Computed values

1. ThTcAl (Pnma): r2SCAN N(EF) 0.43 per eV per atom